The (V_Al–Mg_Al) defect complex in theta-Al2O3 (charge -1, spin 3/2, on the Al site with 4 O at a mean 1.77 Å and the Al site with 6 O at a mean 1.93 Å, about Cs symmetry, nucleus: Al with 6 O at 1.80 to 1.99 Å, part of the defect, 6.25 Å from the atom with the most spin) was studied in hybrid DFT (HSE06) (remark: the ground state is unsure; the isotropic part lacks core polarization), where its a_iso(²⁷Al) equals -4.82 MHz and its axial part b of the aluminum-27 hyperfine interaction (A∥ = A_iso + 2b) equals 0.26 MHz.